First-principles data

| formula | case | theory | remark | result |
|---|---|---|---|---|
| reaction SiH3CH3* → CH3* + SiH3* on Si-terminated C54-TiSi2(111) precovered with 10.3 CH3 per nm² | slab area 1.36 × 10⁻¹⁴ cm² per cell | harmonic transition-state theory on rev-vdW-DF2 | this method missed its lab check on clean surfaces' barriers; the layer has a lower arrangement that the search missed; the surface itself rearranges; counts from the reactant's rearranged layer; may include a further rebuilding of the surface; the barrier may be too low, as DFT didn't follow the whole path | log10 of the reactive sticking coefficient at 300 °C, neglecting site blocking by the layer -26.2 |
| the reaction SiH3N(CH3)2* → N(CH3)2* + SiH3* on Si-terminated IrSi(011) (axes b < a < c) precovered with 2.5 CH2CHCH2 per nm² | 1.57 nm² cell | harmonic transition-state theory on RPBE//rev-vdW-DF2 | the layer rearranges into a higher form than its reference, and a lower one may exist; the path may rise further; any barrier to entering the layer is left out; only an estimate, as no saddle converged; may be too fast, as any rise to the separated fragments isn't counted | log10 of the reactive sticking coefficient at 300 °C, neglecting site blocking by the layer -21.0 |
| reaction Cu(hfac)(cod)* → Cu(CF3C(O)CC(CF3)O)(cod)* + H* on Al-terminated θ-CuAl2(001) precovered with 3.8 CH3 per nm² | 1.83 nm² cell, cod: 1,5-cyclooctadiene, hfac: hexafluoroacetylacetonate | harmonic transition-state theory on r2SCAN+rVV10//rev-vdW-DF2 | the same calculation in rev-vdW-DF2 missed its lab check on clean surfaces' barriers; the surface itself rearranges; the search may have missed a lower arrangement of the layer; may be too fast, as any rise to the separated fragments isn't counted | log10 of the reactive sticking coefficient at 300 °C, neglecting site blocking by the layer 0.0 |
| reaction AlH3(N(CH3)3)* → AlH3* + N(CH3)3* on Al-terminated Al3Ti(110) precovered with 7.1 CH3 per nm² | slab area 1.4 × 10⁻¹⁴ cm² per cell | harmonic transition-state theory on rev-vdW-DF2 | this method missed its lab check on clean surfaces' barriers; the layer has a lower arrangement that the search missed; the search may have missed a lower arrangement of the layer; the layer is metastable; may be too fast, as any rise to the separated fragments isn't counted | log10 of the reactive sticking coefficient at 300 °C, neglecting site blocking by the layer -0.1 |
| MoO$_{2}$Br$_{2}$* → MoOBr$_{2}$* + O* on Mo-precovered, Si-terminated tetragonal MoSi$_{2}$(112) (19.4 Mo/nm²) | slab area 1.24 × 10⁻¹⁴ cm² per cell | harmonic transition-state theory on RPBE//rev-vdW-DF2 | the barrier may be far too high, as the path may not begin at the reactant's lowest pose; may be too fast, as any rise to the separated fragments isn't counted | reactive sticking coefficient at 300 °C (log10) 0.0 |
| the reaction CH3OH* → CH3O* + H* on Mo(321) precovered with 1.2 PhEt per nm² | 1.67 nm² cell, PhEt: ethylbenzene | harmonic transition-state theory on RPBE//rev-vdW-DF2 | any barrier to entering the layer is left out | log10 of the reactive sticking coefficient at 300 °C, neglecting site blocking by the layer -3.0 |
| the reaction Rh(C2H4)2(Cp)* → Rh(cyclo[CCHCHCHCH])(C2H4)2* + H* on Rh(111) precovered with 7.6 CO per nm² | 1.57 nm² cell | harmonic transition-state theory on optB88-vdW//rev-vdW-DF2 | the same calculation in rev-vdW-DF2 missed its lab check on clean surfaces' barriers; any barrier to entering the layer is left out; may be too fast, as any rise to the separated fragments isn't counted | log10 of the reactive sticking coefficient at 300 °C, neglecting site blocking by the layer 0.0 |
| the reaction HI* → H* + I* on Ru(0001) precovered with 2.5 acac per nm² | 1.59 nm² cell, acac: acetylacetonate | harmonic transition-state theory on r2SCAN+rVV10//rev-vdW-DF2 | the same calculation in rev-vdW-DF2 missed its lab check on clean surfaces' barriers; the layer rearranges into a higher form than its reference, and a lower one may exist; a lower path, on which other bonds change too, may exist; any barrier to entering the layer is left out; the saddle is mainly another motion than the bond's breaking | log10 of the reactive sticking coefficient at 300 °C, neglecting site blocking by the layer -1.0 |
| reaction Ir(Me-amd)(CO)2* → Ir(Me-amd)(CO)* + CO* on Ir(111) precovered with 7.4 Si per nm² | 1.61 nm² cell, Me-amd: N,N'-dimethylacetamidinate | harmonic transition-state theory on RPBE//rev-vdW-DF2 | the barrier may be far too high, as the path may not begin at the reactant's lowest pose; may be too fast, as any rise to the separated fragments isn't counted | reactive sticking coefficient at 300 °C (log10) -8.7 |
| the reaction SiH2Cl2* → SiH2Cl* + Cl* on Si-terminated NiSi2(111) precovered with 8.7 Cl per nm² | 1.15 nm² cell | harmonic transition-state theory on optB88-vdW//rev-vdW-DF2 | the same calculation in rev-vdW-DF2 missed its lab check on clean surfaces' barriers; the barrier may be too high, as the path starts above the reactants' lowest state; the surface itself rearranges; the layer rearranges into a higher form than its reference, and a lower one may exist | log10 of the reactive sticking coefficient at 300 °C, neglecting site blocking by the layer -29.1 |
| the reaction Sc(N(CH3)2)3* → Sc(N(CH3)2)2* + N(CH3)2* on Al/Sc-terminated Al3Sc(111) precovered with 15.3 Al per nm² | 2.03 nm² cell | harmonic transition-state theory on optB88-vdW//rev-vdW-DF2 | the same calculation in rev-vdW-DF2 missed its lab check on clean surfaces' barriers; the surface itself rearranges; only an estimate, as no saddle converged; may be too fast, as any rise to the separated fragments isn't counted | reactive sticking coefficient at 300 °C (log10) 0.0 |
| the reaction Al(CH3)2Cl* → Al(CH3)2* + Cl* on Al/Co-terminated CoAl(110) precovered with 3.3 PF3 per nm² | 0.91 nm² cell | harmonic transition-state theory on r2SCAN+rVV10//rev-vdW-DF2 | the same calculation in rev-vdW-DF2 missed its lab check on clean surfaces' barriers; the energy of spin polarization is rev-vdW-DF2's; the saddle is mainly another motion than the bond's breaking; the slab's lower magnetic state isn't used; may be too fast, as any rise to the separated fragments isn't counted | log10 of the reactive sticking coefficient at 300 °C, neglecting site blocking by the layer 0.0 |
| Nb(CH$_{3}$)$_{3}$Cl$_{2}$* → Nb(CH$_{3}$)$_{3}$Cl* + Cl* over Si-terminated NbSi$_{2}$(10$\bar{1}$2) in the presence of 3.3 N(CH$_{3}$)$_{2}$ per nm² | slab area 1.53 × 10⁻¹⁴ cm² per cell | harmonic transition-state theory on RPBE//rev-vdW-DF2 | the surface itself rearranges; the search may have missed a lower arrangement of the layer; may be too fast, as any rise to the separated fragments isn't counted | log10 of the reactive sticking coefficient at 300 °C, neglecting site blocking by the layer -27.0 |
| reaction Co(tmeda)Cl2* → Co(tmeda)Cl* + Cl* on Co/Si-terminated CoSi(100) precovered with 14.1 Si per nm² | 1.56 nm² cell, tmeda: tetramethylethylenediamine | harmonic transition-state theory on RPBE//rev-vdW-DF2 | the surface itself rearranges; may be too fast, as any rise to the separated fragments isn't counted | reactive sticking coefficient at 300 °C (log10) -7.6 |
| the reaction SiH2Cl2* → SiHCl2* + H* on Si-terminated Mo3Si(110) precovered with 3.0 CO per nm² | 1.35 nm² cell | harmonic transition-state theory on optB88-vdW//rev-vdW-DF2 | the same calculation in rev-vdW-DF2 missed its lab check on clean surfaces' barriers | log10 of the reactive sticking coefficient at 300 °C, neglecting site blocking by the layer 0.0 |
| reaction AlH3(N(CH3)3)* → AlH3* + N(CH3)3* on Al/Ir-terminated IrAl(110) precovered with 3.9 Al per nm² | slab area 1.02 × 10⁻¹⁴ cm² per cell | harmonic transition-state theory on optB88-vdW//rev-vdW-DF2 | the same calculation in rev-vdW-DF2 missed its lab check on clean surfaces' barriers; the barrier may be far too high, as the path may not begin at the reactant's lowest pose; only an estimate, as no saddle converged; may be too fast, as any rise to the separated fragments isn't counted | reactive sticking coefficient at 300 °C (log10) 0.0 |
| reaction SiH3N(CH3)2* → N(CH3)2* + SiH3* on Si-terminated MnP-type RhSi(011) (axes b < a < c) precovered with 7.6 Cl per nm² | slab area 1.58 × 10⁻¹⁴ cm² per cell | harmonic transition-state theory on r2SCAN+rVV10//rev-vdW-DF2 | the same calculation in rev-vdW-DF2 missed its lab check on clean surfaces' barriers; any barrier to entering the layer is left out; may be too fast, as any rise to the separated fragments isn't counted | log10 of the reactive sticking coefficient at 300 °C, neglecting site blocking by the layer -1.3 |
| the reaction Ni(dmap)2* → Ni(CH3N(CH3)CH2C(CH3)O)(dmap)* + H* on Ni/Si-terminated NiSi(111) precovered with 3.9 CH3 per nm² | 1.54 nm² cell, dmap: 1-dimethylamino-2-propoxide | harmonic transition-state theory on r2SCAN+rVV10//rev-vdW-DF2 | the same calculation in rev-vdW-DF2 missed its lab check on clean surfaces' barriers; the barrier may be far too high, as the path may not begin at the reactant's lowest pose; the layer rearranges into a higher form than its reference, and a lower one may exist; may be too fast, as any rise to the separated fragments isn't counted | log10 of the reactive sticking coefficient at 300 °C, neglecting site blocking by the layer -7.4 |
| the reaction SiH3Cl* → SiH3* + Cl* on Ru/Si-terminated CsCl-type RuSi(110) precovered with 12.3 F per nm² | 0.97 nm² cell | harmonic transition-state theory on RPBE//rev-vdW-DF2 | the layer has a lower arrangement that the search missed; the barrier may be far too high, as the path may not begin at the reactant's lowest pose; the surface itself rearranges; counts from the reactant's rearranged layer; the top may be too high, as its layer is in a higher form than the reactant's; may include a further rebuilding of the surface; only an estimate, as no saddle converged | log10 of the reactive sticking coefficient at 300 °C, neglecting site blocking by the layer -26.7 |
| reaction Co(tmeda)Cl2* → Co(CH3N(CH2)CH2CH2N(CH3)CH3)Cl2* + H* on Si-terminated CoSi2(111) precovered with 6.1 I per nm² | 1.49 nm² cell, tmeda: tetramethylethylenediamine | harmonic transition-state theory on RPBE//rev-vdW-DF2 | the layer rearranges into a higher form than its reference, and a lower one may exist; the search may have missed a lower arrangement of the layer; the barrier may be too low, as DFT didn't follow the whole path; may be too fast, as any rise to the separated fragments isn't counted | log10 of the reactive sticking coefficient at 300 °C, neglecting site blocking by the layer -36.2 |
| reaction Al(CH3)2Cl* → Al(CH3)2* + Cl* on Al-terminated γ-TiAl(110) precovered with 8.8 CH3 per nm² | slab area 1.37 × 10⁻¹⁴ cm² per cell | harmonic transition-state theory on r2SCAN+rVV10//rev-vdW-DF2 | the same calculation in rev-vdW-DF2 missed its lab check on clean surfaces' barriers; the layer has a lower arrangement that the search missed; the barrier may be too high, as the path starts above the reactants' lowest state; the saddle has no imaginary mode on a rigid slab; the surface itself rearranges; counts from the reactant's rearranged layer; the top may be too high, as its layer is in a higher form than the reactant's; the search may have missed a lower arrangement of the layer; may include a further rebuilding of the surface; the layer is metastable; the slab's lower magnetic state isn't used; may be too fast, as any rise to the separated fragments isn't counted | log10 of the reactive sticking coefficient at 300 °C, neglecting site blocking by the layer -12.7 |
| formation of Al(CH$_{3}$)$_{2}$* and H* from AlH(CH$_{3}$)$_{2}$* on the Al/Ni-terminated NiAl(110) slab with Cl preadsorbed at an areal density of 7.5 nm⁻² | slab area 0.94 × 10⁻¹⁴ cm² per cell | harmonic transition-state theory on optB88-vdW//rev-vdW-DF2 | the same calculation in rev-vdW-DF2 missed its lab check on clean surfaces' barriers; the saddle has no imaginary mode on a rigid slab; the saddle is mainly another motion than the bond's breaking | log10 of the reactive sticking coefficient at 300 °C, neglecting site blocking by the layer 0.0 |
| reaction AlH(CH3)2* → AlH(CH3)* + CH3* on Al-terminated RuAl(100) precovered with 3.1 (Cp) per nm² | slab area 1.61 × 10⁻¹⁴ cm² per cell | harmonic transition-state theory on RPBE//rev-vdW-DF2 | any barrier to entering the layer is left out; no saddle, and the path may rise further | log10 of the reactive sticking coefficient at 300 °C, neglecting site blocking by the layer -15.6 |